When a complex of a substitutional Si impurity at the Ga site and a substitutional Be impurity at the Ga site in β-gallium(III) oxide in C2/m, monoclinic (q = 0, 4-coordinate Ga site, point group C1) is calculated with RPBE at r2SCAN's lattice, the mean distance from Si to 4 O neighbours (for the defect's Si) is 1.663 Å and the mean distance from Be to 2 O neighbours (for the defect's Be) is 1.655 Å.